Computed values

Compound; Space group; Case; Method; Formation energy [eV/atom]
Au2InSn; Pmmn, No. 59; geometry optimized from Pmmn; r²SCAN; -0.22
Y2TaCo2; Immm; -; SOGGA; -0.14
LaN2; Fm-3m, No. 225; -; MACE-MPA-0 (machine-learned potential); 0.26
In2FeCo9N3; P-3m1; -; GGA-PBEsol; -0.13